| compound | symmetry | case | method | remark | result | measured |
|---|---|---|---|---|---|---|
| PbCl2 | #136 | at the lattice parameters of CaCl2 | WC | - | hole effective mass (harmonic mean over directions) 0.892 m₀ | - |
| HfZrTi2O8 | Pm | +1.5% uniaxial strain along [010] | DFT-PBEsol | doubtful | hole effective mass (harmonic mean over directions) 5.774 m₀ | - |
| diamond (C) | - | - | DFT-PBEsol | - | hole effective mass (harmonic mean over directions) 0.341 m₀ | hole mass 1.1 m_e (diamond, single crystal, 1e+16 carriers per cm³, 300 K, type IIb, p-type, optical) |
| InAl2P3 | P3m1 | - | DFT-PBE | - | hole effective mass (harmonic mean over directions) 0.299 m₀ | - |
| ordered In0.25Ga0.75Se0.75S0.25 | #156 | - | r²SCAN+D3(BJ) | - | hole effective mass (harmonic mean over directions) 0.336 m₀ | - |
| Cd3SeTe2 | #44 | +1.5% equibiaxial strain in (010) | WC | - | hole effective mass (harmonic mean over directions) 0.141 m₀; elastic strain energy 3.093 meV atom⁻¹; ⟨σ_∥⟩ (tension positive) 1.022 GPa | - |
| Sn2BiTaO6 | Pmm2 | - | r²SCAN+rVV10 | doubtful | hole effective mass (harmonic mean over directions) 0.744 m₀ | - |
| ordered In0.25Al0.5Ga0.25As0.75Sb0.25 | #1 | P1 atomic arrangement with 58% mixed pairs | DFT (LDA) | - | hole effective mass (harmonic mean over directions) 0.085 m₀ | - |
| cubic PbTiO3 | - | - | revTPSS | - | hole effective mass (harmonic mean over directions) 0.412 m₀ | - |
| ordered Hf0.75Zr0.25Se2 | #25 | - | revPBE | doubtful: the gap is so narrow that the bands may be inverted | hole effective mass (harmonic mean over directions) 0.266 m₀ | - |
| Mg6S4SeTe | #156 | - | DFT-PBEsol | - | hole effective mass (harmonic mean over directions) 0.449 m₀ | - |
| ordered GeSe0.5Te0.5 | - | two-dimensional structure, +1.5% equibiaxial in-plane strain | rev-vdW-DF2 | - | hole effective mass (harmonic mean over directions) 0.203 m₀; elastic strain energy 3.150 meV atom⁻¹; average in-plane stress σ_2D (+ tensile, − compressive) 1.625 N/m | - |
| K5CuSb2 | #166 | -1.2% equibiaxial strain in (0001) | DFT-PBEsol | doubtful | hole effective mass (harmonic mean over directions) 1.058 m₀ | - |
| ordered PbS0.25Se0.25Te0.5 | #25 | - | DFT (r2SCAN) | - | hole effective mass (harmonic mean over directions) 0.125 m₀ | - |
| Zr2HfGeSi2N8 | #8 | - | DFT-PBE | - | hole effective mass (harmonic mean over directions) 0.967 m₀ | - |
| Sc2GeSiO7 | Cm | - | DFT (r2SCAN) | doubtful | hole effective mass (harmonic mean over directions) 2.920 m₀ | - |